With DFT (r2SCAN), we obtain for Al₁₂Cu₇Mg₂ (No. 174) a reflectance (450 nm) of 74 %, a reflectance (550 nm) of 71 %, a reflectance (633 nm) of 73 % and a reflectance (650 nm) of 73 %. Calculations on Fe₄NbTi₃ (No. 123) with DFT (r2SCAN) yield a reflectance (450 nm) of 48 %, a reflectance (550 nm) of 49 %, a reflectance (633 nm) of 52 % and a reflectance (650 nm) of 52 %. With DFT (r2SCAN), we obtain for Ga₆AgMg (No. 65) a reflectance (450 nm) of 88 %, a reflectance (550 nm) of 89 %, a reflectance (633 nm) of 90 % and a reflectance (650 nm) of 90 %. Calculations on CaPd2In7 (I4/mmm) with DFT (r2SCAN) yield a reflectance (450 nm) of 70 %, a reflectance (550 nm) of 74 %, a reflectance (633 nm) of 71 % and a reflectance (650 nm) of 72 %. Calculations on Ir₂Mo (No. 62) with DFT (r2SCAN) yield a reflectance (450 nm) of 65 %, a reflectance (550 nm) of 62 %, a reflectance (633 nm) of 62 % and a reflectance (650 nm) of 62 %. With DFT (r2SCAN), we obtain for Zn₄Pt₃Rh (No. 123) a reflectance (450 nm) of 51 %, a reflectance (550 nm) of 55 %, a reflectance (633 nm) of 57 % and a reflectance (650 nm) of 56 %. Calculations on Cu₂BaBSe₄ (No. 121) with DFT (r2SCAN) yield a reflectance (450 nm) of 23 %, a reflectance (550 nm) of 18 %, a reflectance (633 nm) of 14 % and a reflectance (650 nm) of 14 %. Calculations on AlGaAu₂Sr (No. 129) with DFT (r2SCAN) yield a reflectance (450 nm) of 65 %, a reflectance (550 nm) of 65 %, a reflectance (633 nm) of 62 % and a reflectance (650 nm) of 62 %. With DFT (r2SCAN), we obtain for CuNi₂Cr (No. 123) a reflectance (450 nm) of 64 %, a reflectance (550 nm) of 64 %, a reflectance (633 nm) of 69 % and a reflectance (650 nm) of 69 %. With r2SCAN+rVV10, we obtain for ZnSiP (Cm) a reflectance (450 nm) of 40 %, a reflectance (550 nm) of 35 %, a reflectance (633 nm) of 35 % and a reflectance (650 nm) of 35 %. With DFT (r2SCAN), we obtain for AlPdNiZr (No. 186) a reflectance (450 nm) of 49 %, a reflectance (550 nm) of 46 %, a reflectance (633 nm) of 40 % and a reflectance (650 nm) of 39 %. With DFT (r2SCAN), we obtain for ZnCuPdCa (No. 160) a reflectance (450 nm) of 52 %, a reflectance (550 nm) of 54 %, a reflectance (633 nm) of 65 % and a reflectance (650 nm) of 67 %. With DFT (r2SCAN), we obtain for InZnRh₂ (No. 123) a reflectance (450 nm) of 51 %, a reflectance (550 nm) of 54 %, a reflectance (633 nm) of 53 % and a reflectance (650 nm) of 53 %. Calculations on Mo2CuGa5 (P-4m2) with DFT (r2SCAN) yield a reflectance (450 nm) of 49 %, a reflectance (550 nm) of 50 %, a reflectance (633 nm) of 49 % and a reflectance (650 nm) of 49 %. Calculations on CaPdBi3 (Amm2) with r2SCAN+rVV10 yield a reflectance (450 nm) of 52 %, a reflectance (550 nm) of 64 %, a reflectance (633 nm) of 69 % and a reflectance (650 nm) of 69 %. With DFT (r2SCAN), we obtain for SnIn₃Y₂ (No. 25) a reflectance (450 nm) of 58 %, a reflectance (550 nm) of 63 %, a reflectance (633 nm) of 65 % and a reflectance (650 nm) of 66 %.